Calculated properties

| compound | system | theory | remark | axial ¹⁸⁹Os hyperfine coupling b (A∥ = a + 2b) [MHz] |
|---|---|---|---|---|
| zincite (zinc(II) oxide) | Os_Zn, charge +3, spin 1/2, about Cs symmetry, nucleus: Os with 5 O at 1.79 to 2.07 Å, part of the defect and with the most spin | DD-PBE0 on HSE06 geometries | transition-metal guests' couplings missed their lab check; the orbital term is left out, and may be large; the isotropic part lacks core polarization | -79.6 |